Q: What does r2SCAN+rVV10 give for the CrO<sub>2</sub>(100)/CaS(100) interface (remark: this method failed a lab check: work of separation)?
A: The W<sub>sep</sub> is 0.663 J/m².

Task: estimate the r2SCAN+rVV10 with HSE06 band edges result for AgI(110) deposited on NdPdBi(110) (remark: 4f levels left out).
Answer: VBO (AgI − NdPdBi) -1.75 eV and CBO (AgI − NdPdBi) 0.311 eV